First-principles data

The 197Au Mössbauer spectrum of Sc2Mg2AuHgZn2 (P-4m2) was studied in DFT (r2SCAN), where its Au quadrupole splitting equals -0.10 mm/s. Within DFT (r2SCAN), the 197Au Mössbauer spectrum of NbPd2Au (Pmmn) is found to have an Au quadrupole splitting of 1.42 mm/s, an EFG tensor eigenvalue Vzz for Au of 12.6 ×10²¹ V/m² and an Au quadrupolar asymmetry parameter ηQ of 0.61. Within DFT (r2SCAN), the 193Ir Mössbauer spectrum of BaMg2IrGe (P4/mmm) is found to have an Ir quadrupole splitting of -0.71 mm/s, an EFG tensor eigenvalue Vzz for Ir of -4.62 ×10²¹ V/m² and an Ir quadrupolar asymmetry parameter ηQ of 0.00. Within DFT (r2SCAN), the 193Ir Mössbauer spectrum of Y4IrAg3 (R-3m) is found to have an Ir quadrupole splitting of 1.47 mm/s, an EFG tensor eigenvalue Vzz for Ir of 9.55 ×10²¹ V/m² and an Ir quadrupolar asymmetry parameter ηQ of 0.00. The 197Au Mössbauer spectrum of Cs2Cu2AuI6 (C2/m) was studied in r2SCAN+rVV10, where its Au quadrupole splitting equals 3.45 mm/s, its EFG tensor eigenvalue Vzz for Au equals 32.5 ×10²¹ V/m² and its Au quadrupolar asymmetry parameter ηQ equals 0.00. The 197Au Mössbauer spectrum of Sr2AuGa3Al4 (P-4m2) was studied in DFT (r2SCAN), where its Au quadrupole splitting equals -2.03 mm/s, its EFG tensor eigenvalue Vzz for Au equals -19.1 ×10²¹ V/m² and its Au quadrupolar asymmetry parameter ηQ equals 0.00. The 197Au Mössbauer spectrum of Au2PdAl (P4/mmm) was studied in DFT (r2SCAN), where its Au quadrupole splitting equals -1.39 mm/s, its EFG tensor eigenvalue Vzz for Au equals -13.1 ×10²¹ V/m² and its Au quadrupolar asymmetry parameter ηQ equals 0.20. Within DFT (r2SCAN), the 197Au Mössbauer spectrum of Pt2Cu5Au2 (C2/m) is found to have an Au quadrupole splitting of 0.64 mm/s, an EFG tensor eigenvalue Vzz for Au of 5.91 ×10²¹ V/m² and an Au quadrupolar asymmetry parameter ηQ of 0.41.